Calculations on Ag₂(O₂)F₃ [P1̄, triclinic] with r²SCAN yield an electronic density of states at the Fermi level N(E_F) of 0.071 per eV per atom.
With r²SCAN, we obtain for Mg₂Al [Cmcm, orthorhombic] an electronic density of states at the Fermi level N(E_F) of 0.43 per eV per atom.